Simulation summary

Crystal	Symmetry	System	Functional	Result	experimental value
SnGe2Te3	P3m1	-	evGW0	calculated band gap 0.67 eV	-
VH₂BO₅	Cc, No. 9	-	HSE06, on the structure from r²SCAN	electronic permittivity in HSE06 3.79	-
SrCu₂O₃	Cmmm, No. 65	-	rev-vdW-DF2	volume 13.3 Å³/atom	-
MgAlTe₂I	P3m1, No. 156	-	r²SCAN+rVV10	density 4.52 g/cm³; energy above competing phases 19 meV/atom; cohesive energy 3.23 eV/atom	-
LuPdAl	P6̄2m, No. 189	-	DFT (r2SCAN)	volume 18.9 Å³/atom	-
NbBe₂B₂	I4/mmm, No. 139	compare: mixture	DFT (PBEsol)	volume in PBEsol 8.54 Å³ per atom; formation energy in PBEsol -0.465 eV per atom	-
L12 Pt₃Sn	-	-	DFT (r2SCAN)	magnetic moment 0.00 μB/atom	-
C54 TiGe₂	-	-	DFT (r2SCAN)	density 6.76 g/cm³; cohesive energy 4.53 eV/atom; states at Fermi level 0.349 per eV per atom	density 6.69 g/cm³ (TiSi2 type, X-ray)